At the PBEsol on HSE06 geometries level, a vacancy of O next to interstitial H in hexagonal La2O3 [P-3m1] (charge -2, spin 3/2, on the O site with 4 La at a mean 2.39 Å, about C3v symmetry, nucleus: O with 6 La at 2.68 to 2.83 Å, 6.52 Å from the atom with the most spin, mean of 3 alike) (remark: the ground state is unsure) shows an isotropic ¹⁷O hyperfine coupling a of -2.05 MHz, an axial ¹⁷O hyperfine coupling b (A∥ = a + 2b) of -0.33 MHz, a quadrupole coupling eQVzz/h of ¹⁷O of 0.52 MHz and a net spin on the atom (in its Voronoi cell) of 0.011 electrons.